Computed values

We ran DFT (PBEsol) on V$_3$Ti$_5$Si$_8$ (Cmmm) (+1% uniaxial strain along [001]) and found that its volume is 14 Å³ per atom.
We ran DFT (PBEsol) on CsCl-type ZnEr (-2% uniaxial strain along [110]) and found that its volume is 21 Å³ per atom.
When ordered W$_{0.125}$Mo$_{0.875}$N (Cm) is calculated with revPBE, the volume is 10 Å³ per atom.
We ran PET-MAD-S 1.6 (machine-learned potential) on Ca2SSe (P-6m2) and found that its volume is 30 Å³ per atom.